Computed values

diamond cubic Si [Fd-3m], B on Si's site next to interstitial C, charge 0, spin 1/2, about C2v symmetry, nucleus: Si with 4 Si at 2.35 to 2.36 Å, 5.41 Å from the atom with the most spin, mean of 4 alike
functional: HSE06 hybrid DFT
integrated spin magnetization in the atom's Voronoi volume: 0.009 electrons
s-orbital spin population in the atom's PAW sphere: 0.001 electrons
net p-electron spin within the atom's projector augmented-wave sphere: 0.003 electrons